Simulation summary

## CaTa3ON5 (P1, #1)
HSE06 results
ε_inf: 7.75
lowest zone-center optical phonon frequency: 118 1/cm
frequency of the highest optical mode at the Γ point (LO–TO splitting included): 945 1/cm